crystal & case & method & remark & work function φ [eV] \\
\hline
SSeTi & sheet & DFT (LDA) & - & 5.63 \\
AsClFe2 & sheet, uniaxially strained by -1.6% along a shortest lattice vector & DFT-PBEsol & doubtful & 5.25 \\
Re2S3Se & sheet & DFT-PBEsol & doubtful & 4.72 \\
Ca2CuO2Br2 & sheet, +1.6% biaxial strain in its plane & DFT (LDA) & - & 5.70 \\
TaMoSeTe3 & sheet & DFT-PBEsol & doubtful & 4.89 \\
NiSe5Ta2 & sheet, +3% in-plane biaxial strain & DFT-PBE & - & 4.98 \\
Mo2Nb2S5Se3 & sheet & revPBE & - & 5.67 \\
S4SnTi & sheet & rev-vdW-DF2 & doubtful & 6.44 \\
SnTe2 & sheet & PW91 & - & 5.19 \\
MoSe4W & sheet & PBEsol+SOC & - & 5.11 \\
Mo2Se3Te5Zr2 & sheet & DFT-PBE & doubtful & 4.53 \\
Hf3S2Se2Te2 & sheet & DFT-r2SCAN & - & 4.85 \\